orthorhombic Cs₂BaF₄ (Pbam) | r2SCAN | net magnetic moment μ 0.0 μB per atom
trigonal RbThTeF₃ (P3m1) | r2SCAN | net magnetic moment μ 0.0 μB per atom
tetragonal K₂Zn₂O(SO₄)₂ (I4) | HSE06 | theoretical smallest direct gap 3.98 eV
SrW2P2 (P-6m2) | PBE | volumetric mass density 7.30 g/cm3 | energy above the convex hull of competing phases 107 meV per atom | atomisation energy per atom 5.56 eV atom⁻¹ | total density of states (TDOS) at E_F 0.32 per eV per atom
La2ThO4Te (P4/mmm) | r2SCAN | shear modulus of elasticity 50.4 GPa | E 129 GPa
Ca(SCN)2 (P-4m2) | HSE06 | theoretical energy band gap 4.4 eV
Rb2(N3)Br (Pmc21) | r2SCAN | volumetric mass density 3.31 g/cm3 | energy above the convex hull of competing phases 21 meV per atom | atomisation energy per atom 3.63 eV atom⁻¹
monoclinic ZrTiTe₄ (P2/m) | r2SCAN+rVV10 | photon-energy span of the hyperbolic band 0.00 eV | C*_ab 8 | color coordinate L* 63 | CIELAB a* 8 | color coordinate b* -3 | smallest principal plasma frequency ħω_p 1.61 eV
orthorhombic KTaMoO₆ (Cmm2) | r2SCAN with independent particles and G0W0's gap, where absorption reaches 1 per μm (remark: 0.74 eV above the gap) | E(α = 1 μm⁻¹) 4.12 eV
Hf3TaSn2B4 (P3m1) | PBEsol | enthalpy of formation -0.7 eV atom⁻¹
Ti4PdSb (I422) | r2SCAN | volumetric mass density 6.43 g/cm3 | atomisation energy per atom 4.56 eV atom⁻¹ | total density of states (TDOS) at E_F 0.693 per eV per atom
triclinic CuI₇ (P1) | r2SCAN | clamped-ion permittivity ε_∞ computed with the r2SCAN functional 11.06
tetragonal platinum(II) sulfide | r2SCAN | net magnetic moment μ 0.0 μB per atom
NaCl-type cadmium selenide | r2SCAN | enthalpy of formation -0.7 eV atom⁻¹ [experiment: CdSe (α, P63mc): formation enthalpy = -143.1 kJ/mol (298 K)]
trigonal Ga₂GeTe₄ (P-3m1) | r2SCAN | volumetric mass density 5.36 g/cm3 | energy above the convex hull of competing phases 49 meV per atom | atomisation energy per atom 2.90 eV atom⁻¹
hexagonal BaCuGe (P6₃/mmc) | r2SCAN | volumetric mass density 5.83 g/cm3 | energy above the convex hull of competing phases 65 meV per atom | atomisation energy per atom 3.68 eV atom⁻¹ | total density of states (TDOS) at E_F 0.72 per eV per atom
cubic Nb₁₂AlSiSb₂ (Fm-3) | r2SCAN | mean atomic volume 18 Å³/atom
CaAlO(BO3) (Ccc2) | r2SCAN | net magnetic moment μ 0.0 μB per atom
gamma′-gallium selenide (R-3m) | r2SCAN | clamped-ion permittivity ε_∞ computed with the r2SCAN functional 6.78 [experiment: GaSe (phase not stated): electronic permittivity = 7.443 (high frequency)]
Ba2MgReO6 (Fm-3m) | r2SCAN | enthalpy of formation -2.7 eV atom⁻¹
tetragonal LiPbSCl (P4/mmm) | HSE06 | theoretical smallest direct gap 1.17 eV
orthorhombic thallium fluoride (Pbcm) | r2SCAN+rVV10 | lowest optical phonon frequency at Γ 41 cm-1 | highest Γ-point phonon frequency including LO–TO splitting 343 cm-1 | lowest principal value of static ε_r 10.35
Zr2Pd (I4/mcm) | linear response in PBEsol | total EPC strength 0.84
tetragonal La₄O₄BrCl₃ (P4mm) | HSE06 | theoretical smallest direct gap 5.55 eV